Computed values

AlGa2Zn6 (space group C2/m); DFT-r2SCAN; imaginary part of the interband dielectric function at 3 eV: 12; imaginary part of the interband dielectric function at 5 eV: 2.2